Calculated properties

Cu2O(111) slab with 9.7 HBr per nm² adsorbed on its originally bare surface, surface area of 1.24 nm² per cell | r²SCAN+rVV10 (remark: a rebuilt layer, which a real surface needn't reach; from a provisional projection) | mean ICOHP of the intact back bonds to Cu, O before the modification (surface Cu bonded to 1 Br of the added atoms) -1.43 eV | mean ICOHP of the intact back bonds to Cu, O after the modification (surface Cu bonded to 1 Br of the added atoms) -1.38 eV